| compound | symmetry | theory | bulk modulus [GPa] |
|---|---|---|---|
| hexagonal B2NP | P-6m2 | DFT (LDA) | 95 |